First-principles data

crystal  space group  method  distance from bromine to the closest atom in its first coordination shell [Å]  longest Br–neighbour distance in the first coordination sphere [Å]
Cd₃SbBr₃  Pm, #6  r2SCAN meta-GGA  2.634  2.879